{"compound": "the aqueous equilibrium [Fe(H2O)6]²⁺ + I⁻ ⇌ [FeI(H2O)5]⁺ + H2O", "method": "PBE0-D3(BJ)/SMD//B3LYP-D4 with no outer waters", "remark": "the same calculation in ωB97M-V/SMD missed its lab check; the method's mean absolute error on like measurements is 10.0 log units", "log10 K_assoc at T = 25 °C": 3.5}
{"compound": "the aqueous equilibrium [Co(C3H4N2)(H2O)5]³⁺ + C3H4N2 ⇌ [Co(C3H4N2)2(H2O)4]³⁺ + H2O", "system": "ligand, in any protonation state: pyrazole", "method": "PBE0-D3(BJ)/SMD//B3LYP-D4 with 12 explicit outer waters", "remark": "the same calculation in ωB97M-V/SMD missed its lab check; the method's mean absolute error on like measurements is 3.3 log units", "log10 K_assoc at T = 25 °C": 6.0}
{"compound": "the aqueous equilibrium [Pt(NH2OH)(H2O)3]²⁺ + NH2OH ⇌ [Pt(NH2OH)2(H2O)2]²⁺ + H2O", "system": "ligand, in any protonation state: hydroxylamine", "method": "ωB97M-V/C-PCM//B3LYP-D4 with no outer waters", "remark": "the same calculation in ωB97M-V/SMD missed its lab check", "log10 K_assoc at T = 25 °C": 13.0}
{"compound": "aqueous ligand substitution [Ga(H₂O)₆]³⁺ + C₆H₁₈N₄ → [Ga(C₆H₁₉N₄)(OH)(H₂O)₂]³⁺ + 3 H₂O", "system": "ligand, in any protonation state: triethylenetetramine", "method": "r2SCAN-D4/SMD//B3LYP-D4 with no outer waters", "remark": "the same calculation in ωB97M-V/SMD missed its lab check; the method's mean absolute error on like measurements is 10.1 log units", "log10 K_assoc at T = 25 °C": 35.5}
{"compound": "the aqueous equilibrium [Cd(C3H4N2)(H2O)5]²⁺ + C3H4N2 ⇌ [Cd(C3H4N2)2(H2O)4]²⁺ + H2O", "system": "ligand, in any protonation state: pyrazole", "method": "PBE0-D3(BJ)/SMD//B3LYP-D4 with no outer waters", "remark": "the same calculation in ωB97M-V/SMD missed its lab check; the method's mean absolute error on like measurements is 10.0 log units", "log10 K_assoc at T = 25 °C": 2.1}
{"compound": "reaction [V(H₂O)₆]³⁺ + HPO₄²⁻ ⇌ [V(H₂PO₄)(OH)(H₂O)₄]⁺ + H₂O in aqueous solution", "system": "ligand, in any protonation state: phosphate", "method": "ωB97M-V/SMD//B3LYP-D4 with no outer waters", "remark": "this method missed its lab check; the method's mean absolute error on like measurements is 9.3 log units", "log10 K_assoc at T = 25 °C": 26.1, "ΔrG⦵(25 °C) [kJ mol⁻¹]": -149.2}
{"compound": "the aqueous equilibrium [Ir(H2O)6]³⁺ + SO4²⁻ ⇌ [Ir(SO4)(H2O)5]⁺ + H2O", "system": "ligand, in any protonation state: sulfate", "method": "DLPNO-CCSD(T)/CBS//B3LYP-D4 plus ωB97M-V/SMD solvation with no outer waters", "remark": "the same calculation in ωB97M-V/SMD missed its lab check; the method's mean absolute error on like measurements is 9.5 log units", "log10 K_assoc at T = 25 °C": 21.5}
{"compound": "complexation equilibrium [Co(H₃SiO₄)(H₂O)₅]²⁺ + H₃SiO₄⁻ ⇌ [Co(H₃SiO₄)₂(H₂O)₄]⁺ + H₂O in water", "system": "ligand, in any protonation state: silicate", "method": "r2SCAN-D4/SMD//B3LYP-D4 with no outer waters", "remark": "the same calculation in ωB97M-V/SMD missed its lab check; the method's mean absolute error on like measurements is 10.1 log units", "log10 K_assoc at T = 25 °C": 17.4}
{"compound": "[Cr(H₂O)₆]³⁺ + C₁₀H₁₂N₂O₈⁴⁻ ⇌ [Cr(C₁₀H₁₂N₂O₈)]⁻ + 6 H₂O (aq)", "system": "ligand, in any protonation state: ethylenediaminetetraacetate", "method": "PBE0-D3(BJ)/SMD//B3LYP-D4 with no outer waters", "remark": "the same calculation in ωB97M-V/SMD missed its lab check; the method's mean absolute error on like measurements is 10.0 log units", "log10 K_assoc at T = 25 °C": 72.2}
{"compound": "binding of Cl⁻ to [HfCl₂(H₂O)₅]²⁺ in aqueous solution to form [HfCl₃(H₂O)₄]⁺ and H₂O", "method": "LC-ωPBE-D3(BJ)/SMD//B3LYP-D4 with no outer waters", "remark": "the same calculation in ωB97M-V/SMD missed its lab check; the method's mean absolute error on like measurements is 10.4 log units", "log10 K_assoc at T = 25 °C": 10.5}
{"compound": "[Mn(C₃H₄N₂)(H₂O)₅]^2+ + C₃H₄N₂ <=> [Mn(C₃H₄N₂)₂(H₂O)₄]^2+ + H₂O (aqueous)", "system": "ligand, in any protonation state: imidazole", "method": "PBE0-D3(BJ)/SMD//B3LYP-D4 with 12 explicit outer waters", "remark": "the same calculation in ωB97M-V/SMD missed its lab check; the method's mean absolute error on like measurements is 3.3 log units", "log10 K_assoc at T = 25 °C": 2.7}
{"compound": "[VO(H₂O)₅]^2+ + NH₂OH <=> [VO(NH₂OH)(H₂O)₄]^2+ + H₂O (aqueous)", "system": "ligand, in any protonation state: hydroxylamine", "method": "r2SCAN-D4/SMD//B3LYP-D4 with 12 explicit outer waters", "remark": "the same calculation in ωB97M-V/SMD missed its lab check; the method's mean absolute error on like measurements is 2.9 log units; a structure keeps a stray imaginary mode", "log10 K_assoc at T = 25 °C": 4.4}
{"compound": "complexation equilibrium [Cr(CH₃N₅)(OH)(H₂O)₄]²⁺ + CH₂N₅⁻ ⇌ [Cr(CH₃N₅)₂(OH)₂(H₂O)₂]⁺ + H₂O in water", "system": "ligand, in any protonation state: 5-aminotetrazolate", "method": "LC-ωPBE-D3(BJ)/SMD//B3LYP-D4 with no outer waters", "remark": "the same calculation in ωB97M-V/SMD missed its lab check; the method's mean absolute error on like measurements is 10.4 log units", "log10 K_assoc at T = 25 °C": 11.1}
{"compound": "Cu(C₂H₄NO₂)₂(H₂O)(aq) + C₂H₄NO₂⁻ = Cu(C₂H₄NO₂)₃⁻ + H₂O", "system": "ligand, in any protonation state: glycinate", "method": "r2SCAN-D4/SMD//B3LYP-D4 with no outer waters", "remark": "the same calculation in ωB97M-V/SMD missed its lab check; the method's mean absolute error on like measurements is 10.1 log units", "log10 K_assoc at T = 25 °C": 2.1}
{"compound": "reaction [Fe(H₂O)₆]³⁺ + C₅H₁₀NO₂S⁻ ⇌ [Fe(C₅H₁₁NO₂S)(OH)(H₂O)₄]²⁺ + H₂O in aqueous solution", "system": "ligand, in any protonation state: L-methioninate", "method": "PBE0-D3(BJ)/SMD//B3LYP-D4 with 12 explicit outer waters", "remark": "the same calculation in ωB97M-V/SMD missed its lab check; the method's mean absolute error on like measurements is 3.3 log units", "log10 K_assoc at T = 25 °C": 10.3}
{"compound": "the aqueous equilibrium [Ir(H2O)6]³⁺ + C3H3N2⁻ ⇌ [Ir(C3H4N2)(OH)(H2O)4]²⁺ + H2O", "system": "ligand, in any protonation state: pyrazole", "method": "ωB97M-V/SMD//B3LYP-D4 with no outer waters", "remark": "this method missed its lab check; the method's mean absolute error on like measurements is 9.3 log units", "log10 K_assoc at T = 25 °C": 33.8, "ΔrG⦵(25 °C) [kJ mol⁻¹]": -192.8}